Calculated properties

Within r2SCAN+rVV10, the reaction Al-O + H2 → Al-H + H-O of one molecule with one Al-O bond in glassy Zr2Al2O7 (at one 2.08 Å bond picked as typical, with the attacked Al bonded to 5 O, and the leaving O to 2 Al and 2 Zr at angles of 91°, 94° and 109° to the bond) (remark: a learned potential made the glass) is found to have a theoretical gap of the cell at Γ (before the molecule comes) of 4.29 eV, a theoretical gap of the cell at Γ (with the molecule beside it, before it reacts) of 4.38 eV and a theoretical gap of the cell at Γ (in the product) of 4.35 eV.

Within PBE0-D3(BJ) on r2SCAN+rVV10 geometries, the reaction Si-O + NH3 → Si-NH2 + H-O of one molecule with one Si-O bond in glassy La2Si2O7 (at one 1.64 Å bond picked for a low product, with the attacked Si bonded to 4 O, and the leaving O to 1 Si and 2 La at angles of 86° and 165° to the bond) (remark: a learned potential made the glass) is found to have a theoretical gap of the cell at Γ (before the molecule comes) of 6.68 eV, a theoretical gap of the cell at Γ (with the molecule beside it, before it reacts) of 6.82 eV, a theoretical gap of the cell at Γ (at the transition state) of 6.45 eV and a theoretical gap of the cell at Γ (in the product) of 6.72 eV.

Within PBE0-D3(BJ) on r2SCAN+rVV10 geometries, the reaction Si-O + HBr → Si-Br + H-O of one molecule with one Si-O bond in fluorinated silicate glass (SiOF) containing 7 at.% F (Si36F8O68 cell) (at one 1.59 Å bond picked as typical, with the attacked Si bonded to 1 F and 3 O, and the leaving O to 2 Si at an angle of 153° to the bond) (remark: the glass is a bond-switching model) is found to have a theoretical gap of the cell at Γ (before the molecule comes) of 8.41 eV and a theoretical gap of the cell at Γ (with the molecule beside it, before it reacts) of 7.07 eV.

The reaction P-O + HCl → P-Cl + H-O of one molecule with one P-O bond in amorphous Si28B6P4O75 (BPSG, 3 B : 2 P : 14 Si) (at one 1.56 Å bond picked as typical, with the attacked P bonded to 4 O, and the leaving O to 1 P and 1 Si at an angle of 138° to the bond) was studied in PBE0-D3(BJ) on r2SCAN+rVV10 geometries (remark: the glass is a bond-switching model), where its theoretical gap of the cell at Γ (before the molecule comes) equals 7.73 eV, its theoretical gap of the cell at Γ (with the molecule beside it, before it reacts) equals 7.73 eV, its theoretical gap of the cell at Γ (at the transition state) equals 5.84 eV and its theoretical gap of the cell at Γ (in the product) equals 7.74 eV.

The reaction In-O + H2S → In-SH + H-O of one molecule with one In-O bond in glassy InGaZnO4 (at one 2.07 Å bond picked for a low transition state and for a low product, with the attacked In bonded to 5 O, and the leaving O to 1 Zn, 2 Ga and 1 In at angles of 93°, 117° and 129° to the bond) was studied in PBE0-D3(BJ) on r2SCAN+rVV10 geometries (remark: a learned potential made the glass; the molecule splits at another bond first; the attacked bond doesn't fully break), where its theoretical gap of the cell at Γ (in the product) equals 3.03 eV.

Within PBE0-D3(BJ) on r2SCAN+rVV10 geometries, the reaction Zn-O + HF → Zn-F + H-O of one molecule with one Zn-O bond in glassy ZnSnO3 (at one 2 Å bond picked for a low transition state and for a low product, with the attacked Zn bonded to 4 O, and the leaving O to 1 Zn and 2 Sn at angles of 102° and 117° to the bond) (remark: a learned potential made the glass; the molecule falls apart with no barrier; the attacked bond doesn't fully break) is found to have a theoretical gap of the cell at Γ (in the product) of 3.31 eV.

The reaction Mg-O + HF → Mg-F + H-O of one molecule with one Mg-O bond in glassy MgAl2O4 (at one 2.09 Å bond picked as typical, with the attacked Mg bonded to 4 O, and the leaving O to 2 Al and 2 Mg at angles of 84°, 102° and 129° to the bond) was studied in PBE0-D3(BJ) on r2SCAN+rVV10 geometries (remark: a learned potential made the glass; the molecule falls apart with no barrier), where its theoretical gap of the cell at Γ (in the product) equals 6.12 eV.

Within PBE0-D3(BJ) on r2SCAN+rVV10 geometries, the reaction Ge-Ge + HCl → Ge-Cl + H-Ge of one molecule with one Ge-Ge bond in glassy GeSe (at one 2.5 Å bond picked as typical, with the attacked Ge bonded to 3 Se and 1 Ge, and the leaving Ge to 4 Ge at angles of 82°, 107° and 112° to the bond) (remark: a learned potential made the glass) is found to have a theoretical gap of the cell at Γ (before the molecule comes) of 1.97 eV, a theoretical gap of the cell at Γ (with the molecule beside it, before it reacts) of 1.94 eV, a theoretical gap of the cell at Γ (at the transition state) of 1.80 eV and a theoretical gap of the cell at Γ (in the product) of 2.17 eV.

The reaction Ca-O + NH3 → Ca-NH2 + H-O of one molecule with one Ca-O bond in glassy CaMgSi2O6 (at one 2.44 Å bond picked as typical, with the attacked Ca bonded to 5 O, and the leaving O to 1 Si, 1 Mg and 2 Ca at angles of 90°, 95° and 123° to the bond) was studied in PBE0-D3(BJ) on r2SCAN+rVV10 geometries (remark: a learned potential made the glass), where its theoretical gap of the cell at Γ (before the molecule comes) equals 6.39 eV, its theoretical gap of the cell at Γ (with the molecule beside it, before it reacts) equals 6.37 eV and its theoretical gap of the cell at Γ (in the product) equals 5.28 eV.

Within PBE0-D3(BJ) on r2SCAN+rVV10 geometries, the reaction B-C + HBr → B-Br + H-C of one molecule with one B-C bond in amorphous SiBCN network in which 8% of the atoms are hydrogen (simulation cell Si28B24N54C8H10) (at one 1.63 Å bond picked for a low transition state, with the attacked B bonded to 2 N and 1 C, and the leaving C to 3 B and 1 Si at angles of 99°, 117° and 120° to the bond) (remark: the glass is a bond-switching model; this glass's gap and easiest reactions may be those of defects) is found to have a theoretical gap of the cell at Γ (before the molecule comes) of 4.09 eV.

Within PBE0-D3(BJ) on r2SCAN+rVV10 geometries, the reaction Hf-O + HBr → Hf-Br + H-O of one molecule with one Hf-O bond in glassy Hf2Si2O5N2 (at one 2.09 Å bond picked as typical, with the attacked Hf bonded to 5 O and 2 N, and the leaving O to 3 Hf at angles of 99° and 132° to the bond) (remark: a learned potential made the glass; the molecule splits at another bond first; the attacked bond doesn't fully break) is found to have a theoretical gap of the cell at Γ (in the product) of 5.19 eV.

The reaction Si-OH + CH3OH → Si-OCH3 + H2O of one molecule with one Si-OH bond in amorphous SiO2 with one OH group to six Si (modelled as Si36O75H6) (at one 1.61 Å bond picked as typical, with the attacked Si bonded to 4 O, and the leaving O to 1 H and 1 Si at an angle of 122° to the bond) was studied in PBE0-D3(BJ) on r2SCAN+rVV10 geometries (remark: the glass is a bond-switching model), where its theoretical gap of the cell at Γ (before the molecule comes) equals 8.08 eV, its theoretical gap of the cell at Γ (with the molecule beside it, before it reacts) equals 7.01 eV and its theoretical gap of the cell at Γ (in the product) equals 7.49 eV.

The reaction S-S + H2O → S-OH + H-S of one molecule with one S-S bond in glassy GeS2 (at one 2.05 Å bond picked as typical, with the attacked S bonded to 1 S and 1 Ge, and the leaving S to 1 S and 1 Ge at an angle of 101° to the bond) was studied in PBE0-D3(BJ) on r2SCAN+rVV10 geometries (remark: a learned potential made the glass; the highest of 2 saddles), where its theoretical gap of the cell at Γ (at the transition state) equals 2.88 eV.

The reaction Si-CH3 + H2S → Si-SH + CH4 of one molecule with one Si-CH3 bond in carbon-doped oxide (SiCOH) with one CH3 per Si (amorphous Si22C22O33H66 model) (at one 1.85 Å bond picked for a low transition state, with the attacked Si bonded to 2 O and 2 C, and the leaving C to 3 H and 1 Si at angles of 111°, 111° and 113° to the bond) was studied in PBE0-D3(BJ) on r2SCAN+rVV10 geometries (remark: the glass is a bond-switching model), where its theoretical gap of the cell at Γ (before the molecule comes) equals 7.66 eV, its theoretical gap of the cell at Γ (with the molecule beside it, before it reacts) equals 7.08 eV, its theoretical gap of the cell at Γ (at the transition state) equals 5.89 eV and its theoretical gap of the cell at Γ (in the product) equals 6.92 eV.

Within PBE0-D3(BJ) on r2SCAN+rVV10 geometries, the reaction Si-N + H2S → Si-SH + H-N of one molecule with one Si-N bond in amorphous SiOCN network in which 11% of the atoms are hydrogen (simulation cell Si40O40N18C10H14) (at one 1.75 Å bond picked for a low product, with the attacked Si bonded to 2 O and 2 N, and the leaving N to 3 Si at angles of 125° and 126° to the bond) (remark: the glass is a bond-switching model) is found to have a theoretical gap of the cell at Γ (before the molecule comes) of 6.04 eV, a theoretical gap of the cell at Γ (with the molecule beside it, before it reacts) of 6.03 eV, a theoretical gap of the cell at Γ (at the transition state) of 5.36 eV and a theoretical gap of the cell at Γ (in the product) of 6.12 eV.

Within PBE0-D3(BJ) on r2SCAN+rVV10 geometries, the reaction Al-O + H2S → Al-SH + H-O of one molecule with one Al-O bond in glassy LaAlO3 (at one 1.78 Å bond picked as typical, with the attacked Al bonded to 4 O, and the leaving O to 2 Al and 2 La at angles of 95°, 100° and 135° to the bond) (remark: a learned potential made the glass) is found to have a theoretical gap of the cell at Γ (before the molecule comes) of 5.87 eV.

The reaction Si-O + CH3OH → Si-OCH3 + H-O of one molecule with one Si-O bond in glassy Zn2SiO4 (at one 1.62 Å bond picked as typical, with the attacked Si bonded to 4 O, and the leaving O to 1 Si and 2 Zn at angles of 120° and 141° to the bond) was studied in PBE0-D3(BJ) on r2SCAN+rVV10 geometries (remark: a learned potential made the glass), where its theoretical gap of the cell at Γ (before the molecule comes) equals 4.85 eV, its theoretical gap of the cell at Γ (with the molecule beside it, before it reacts) equals 4.79 eV and its theoretical gap of the cell at Γ (in the product) equals 5.04 eV.

Within PBE0-D3(BJ) on r2SCAN+rVV10 geometries, the reaction Si-O + NH3 → Si-NH2 + H-O of one molecule with one Si-O bond in glassy Y2Si2O7 (at one 1.65 Å bond picked for a low product, with the attacked Si bonded to 4 O, and the leaving O to 1 Si and 2 Y at angles of 92° and 122° to the bond) (remark: a learned potential made the glass) is found to have a theoretical gap of the cell at Γ (before the molecule comes) of 6.63 eV, a theoretical gap of the cell at Γ (with the molecule beside it, before it reacts) of 6.59 eV, a theoretical gap of the cell at Γ (at the transition state) of 6.65 eV and a theoretical gap of the cell at Γ (in the product) of 6.70 eV.